{"formula": "the reaction TiF4(g) + 8 SiH2I2(g) → TiSi2(s) + 4 SiI4(g) + 2 SiF2(g) + 8 H2(g)", "xc": "ωB97M(2) with measured sublimation enthalpies and rev-vdW-DF2's formation energy of the solid", "remark": "the same calculation in ωB97M-V missed its lab check", "Δ_rH(298 K) [eV]": 0.92}
{"formula": "amorphous ternary oxide containing indium and zinc in a mole ratio of 1 to 3", "case": "O atom (of those within 4 Å) whose 1s level changes most at an O vacancy holding one H (charge +1)", "xc": "LAK ΔSCF on r2SCAN geometries", "remark": "not checked against measurements; a learned potential made the glass; some sites aren't minima in HSE06; some sites include a lasting rearrangement of the glass", "1σ scatter in ΔE_B(O 1s) over 21 sites [eV]": 0.32}